OH(ads) on δ-Ni2Si(100), Ni termination, axes chosen so that b < a < c, surface cell area 1.05 nm²; RPBE//rev-vdW-DF2 (remark: not checked against measurements; the surface itself rearranges; at best metastable in rev-vdW-DF2); mean formation energy per adsorbate at 12.4 per nm², against H2O(g) and H2(g) 0.13 eV